## Si on Hf's site near the interface of monoclinic HfO2(001) on amorphous SiO2, site bonded to 7 O atoms, 5.8 Å on the monoclinic HfO2 side of interface 1
TASK results
remark: one site in one model; the same calculation in HSE06 missed its lab check
defect level (0/-1) measured from the valence band edge of monoclinic HfO2: 4.80 eV
defect level (-1/-2) measured from the valence band edge of monoclinic HfO2: 5.05 eV